Computed values

a-Al2O3 (7.2 OH/nm²), surface O atom (bonded to H and Al, and to Hf of the adsorbate; level with the adsorbate-free surface's top heavy atom) beside intact adsorbed Hf(OiPr)4, coverage 0.45 per nm² by r²SCAN on r²SCAN+rVV10 geometries (remark: one small patch, and a learned potential made the glass; the surface is metastable, as it has a lower form) => ground-state q_Bader(O) -1.47 e, Bader charge of O with the core hole (hole charge included) -0.86 e
hydroxylated (-111) surface of monoclinic HfO2 with 2.3 terminal and 2.3 bridging OH groups per nm², O atom (in C7H12NOZr; bonded to H and Zr, and to Hf of the surface) of the adsorbed product of the step O-Zr(C5H5)(NMe2)2* + H2O → O-Zr(C5H5)(NMe2)(OH)* + HNMe2 (earlier: ZrCp(NMe2)3 binds at O-H and loses NMe2 as HNMe2), coverage 0.76 per nm² by r²SCAN on r²SCAN+rVV10 geometries (remark: the product may have lower forms) => ground-state q_Bader(O) -1.34 e, Bader charge of O with the core hole (hole charge included) -0.83 e, increase in the adsorbate's Bader electron population with the core hole (an overestimate of the charge transfer) 0.22
quartz (SiO2) (P3221, #154), hafnium atom occupying a silicon lattice site neighboring sodium at an interstitial site, charge +1 by DFT-r2SCAN => Q_O (Bader, single atom at r = 3.0 Å from the defect centre) -1.64 e, Q_Si (Bader, single atom at r = 3.1 Å from the defect centre) 3.25 e, Q_Si (Bader, single atom at r = 3.3 Å from the defect centre) 3.25 e, Q_O (Bader, single atom at r = 3.3 Å from the defect centre) -1.64 e, Q_O (Bader, single atom at r = 3.6 Å from the defect centre) -1.44 e, Q_O (Bader, single atom at r = 4.0 Å from the defect centre) -1.64 e
β-phase Ga2O3 (010) facet with a hydroxyl layer of 5.8 terminally bound and 5.8 bridge-bonded OH per nm², surface O atom (bonded to H and Ga, and to Ga of the adsorbate; donating an H bond to O; 0.5 Å below the adsorbate-free surface's top heavy atom; one of 2 alike) beside the adsorbed product of the step O-H* + O-GaMe2* → (O)2GaMe* + CH4 (earlier: GaMe3 binds at O-H and loses Me as CH4), coverage 0.73 per nm² by r²SCAN on r²SCAN+rVV10 geometries (remark: the product may have lower forms) => ground-state q_Bader(O) -1.35 e, Bader charge of O with the core hole (hole charge included) -0.84 e
clean AlN(10-10) surface, O atom (in C12H10Co2O6; bonded to C, and to Al of the surface; O-C 1.19 Å, O-surface Al 2.02 Å) of reacted dicobalt hexacarbonyl tert-butylacetylene (rearranged), coverage 0.59 per nm² by r²SCAN on r²SCAN+rVV10 geometries (remark: other products may be lower) => ground-state q_Bader(O) -1.30 e
bare wurtzite ZnO(10-10) surface, surface O atom (bonded to 3 Zn, and to Al of the adsorbate; 0.1 Å above the adsorbate-free surface's top heavy atom; O-Zn 1.94 to 2.08 Å, O-adsorbate Al 1.88 Å) beside the adsorbed product of the step AlMe2(OiPr) → AlMe(OiPr)* + Me*, coverage 0.75 per nm² by r²SCAN on r²SCAN+rVV10 geometries (remark: the product may have lower forms) => ground-state q_Bader(O) -1.41 e, Bader charge of O with the core hole (hole charge included) -0.87 e
surface-hydroxylated m-ZrO2(-111) (4.5 OH_br/nm²), surface O atom (bonded to Zr, and to Zr of the adsorbate; 0.6 Å above the adsorbate-free surface's top heavy atom; one of 2 alike) beside the adsorbed product of the step O-H* + (O)2Zr(NMe2)2* → (O)3Zr(NMe2)* + HNMe2 (earlier: Zr(NMe2)4 binds at O-H and loses NMe2 as HNMe2, then the grafted group loses NMe2 as HNMe2 to another O-H), coverage 0.75 per nm² by r²SCAN on r²SCAN+rVV10 geometries (remark: the product may have lower forms) => ground-state q_Bader(O) -1.22 e, Bader charge of O with the core hole (hole charge included) -0.75 e, initial-state O 1s CLS range over like atoms (max − min) 0.17 eV
cubic zirconium nitride ZrN (Fm-3m, #225), O dopant at an N lattice site, cation-plane coherent TB on (111), by DFT-r2SCAN => Bader charge on O at the site closest to the fault plane -1.50 e, nearest-neighbour distance of O at the site closest to the fault plane 2.332 angstrom, Q_Bader(O), far from the fault -1.52 e, nearest-neighbor distance of O far from the fault 2.376 angstrom, relaxation volume far from the fault 0.4 Å^3
hafnium zirconium oxide HfZrO4 (Pc, #7), scandium atom occupying a hafnium lattice site neighboring a titanium atom occupying a hafnium lattice site, polar orthorhombic phase, Hf and Zr in alternate (001) planes, charge -1 by DFT-r2SCAN => Q_O (Bader, single atom at r = 3.9 Å from the defect centre) -1.32 e, O Bader charge averaged over 2 atoms located 4.0 Å from the center of the defect -1.33 e
bare GaN(10-10), O atom (in O4Ru; bonded to Ru, and to N of the surface) of reacted RuO4 (split into O3Ru (on Ga and N) and O (on Ga)), coverage 1.01 per nm² by r²SCAN on r²SCAN+rVV10 geometries (remark: other products may be lower; less sure, as electrons probably drifted into a level that the hole pulls down) => Bader charge of O with the core hole (hole charge included) -0.41 e, increase in the adsorbate's Bader electron population with the core hole (an overestimate of the charge transfer) 0.63
hexagonal La2O3 (P-3m1, #164), copper atom occupying a lanthanum lattice site, charge -2 by DFT-r2SCAN => O Bader charge averaged over 2 atoms located 2.0 Å from the center of the defect -1.31 e, Q_O (Bader, single atom at r = 2.8 Å from the defect centre) -1.42 e, Q_O (Bader, single atom at r = 2.9 Å from the defect centre) -1.34 e, Q_O (Bader, single atom at r = 3.2 Å from the defect centre) -1.37 e, O Bader charge averaged over 2 atoms located 3.4 Å from the center of the defect -1.42 e, La Bader charge averaged over 2 atoms located 3.5 Å from the center of the defect 2.08 e
cubic Y2O3, germanium atom occupying an yttrium lattice site neighboring a hafnium atom occupying an yttrium lattice site, charge 0, on the Y site with 6 O at 2.28 Å and the Y site with 6 O at 2.25 to 2.33 Å, atom: O with 1 Hf at 2.09 Å and 2 Y at 2.20 to 2.21 Å, 2.1 Å from the defect by DFT-r2SCAN => O Bader charge q (ground state) -1.39 e, Δq_Bader(O) relative to the pristine bulk 0.08 e